Simulation summary

compound	symmetry	case	theory	remark	total spin magnetic moment of the cell [μB]	largest atomic spin magnetic moment [μB]
GeBi2Se4	R-3m, no. 166	Ti dopant on a Bi site (Ti_{Bi}), 1 out of 8	LAK	-	1	0.901
In5Ga2P7	R3m, no. 160	Sn dopant on a Ga site (Sn_{Ga}) (site 1 of 2), 1 out of 6	vdW-DF2	doubtful	0.376	0.060
ZrGe2N4	Cc, no. 9	In dopant on a Zr site (In_{Zr}), 16.7% In substitution	GGA-PBEsol	-	1	0.344
MgCoO3	R-3, no. 148	F dopant on an O site (F_{O}), 1 out of 24	r²SCAN	-	7	0.799
zincblende cadmium monosulfide	-	C dopant on a S site (C_{S}), 1 out of 16	GGA-PBEsol	-	2	0.323
ordered In0.5Ga1.5NAs	P3m1, no. 156	neutral As vacancy (V_{As}) (next to 3 Ga and 1 In), supercell of 32 atoms	r²SCAN+D4	doubtful	0.222	0.023
ZnMoO4	-	B substituting for Zn in a sheet, 1 in 6	GGA-PBEsol	doubtful: the cell isn't fully relaxed	1	0.225
ilmenite-type nickel titanium trioxide	-	W dopant on a Ti site (W_{Ti}), 1 out of 8	GGA-PBEsol	not the ground state	14	1.469